NbTaN₂ (P-6m2, hexagonal)
functional: PBEsol
remark: doubtful
density of states within about 0.2 eV of the Fermi level: 0.069 states/eV per atom

Ni₃Sn₄ (C2/m, monoclinic), +1.5% biaxial strain in the (001) plane, other dimensions held
functional: PBEsol
density of states within about 0.2 eV of the Fermi level: 0.478 states/eV per atom

Fe₂PtNi (P2/m, monoclinic), +3% uniaxial strain along [010], other dimensions held
functional: LDA
density of states within about 0.2 eV of the Fermi level: 1.005 states/eV per atom
spin polarisation near the Fermi level: -55.62 %
largest spin moment on one atom: 2.791 μB

TaS₂, 2D form, +1% biaxial strain in its plane
functional: PBEsol+SOC
density of states within about 0.2 eV of the Fermi level: 0.709 states/eV per atom
energy relative to the unstrained cell: 2.878 meV/atom
mean in-plane stress, positive in tension: 1.571 N/m

MnRhNiSn (F-43m, cubic), +3% biaxial strain in the (111) plane
functional: PBEsol
density of states within about 0.2 eV of the Fermi level: 0.763 states/eV per atom
mean Fermi velocity: 4.011 10⁵ m/s
spin polarisation near the Fermi level: -31.19 %
largest spin moment on one atom: 3.548 μB
energy relative to the unstrained cell: 24.55 meV/atom
mean in-plane stress, positive in tension: 8.892 GPa

PtIr₃GeSi₃ (Pm, monoclinic)
functional: LDA
density of states within about 0.2 eV of the Fermi level: 0.242 states/eV per atom

TaMoSe₂Te₂ (P-6m2, hexagonal)
functional: LDA (VWN)
density of states within about 0.2 eV of the Fermi level: 0.788 states/eV per atom

WNbIrPt (Pmm2, orthorhombic)
functional: rSCAN
density of states within about 0.2 eV of the Fermi level: 0.662 states/eV per atom
mean Fermi velocity: 4.563 10⁵ m/s